formula & method & cobalt-hydrogen distance in the activated complex (bond being broken) [Å] & absolute value of the transition-state imaginary frequency, frozen slab [cm^-1] & net Bader charge of the adsorbate at the transition state [e] & ZPE difference between transition state and initial state [eV] \\
\hline
bond-breaking step that turns adsorbed CoH(PF3)3 into adsorbed Co(PF3)3 plus hydrogen adatom on Co/Si-terminated CoSi2(110) & rev-vdW-DF2 & 2.17 & 500 & -0.36 & -0.06 \\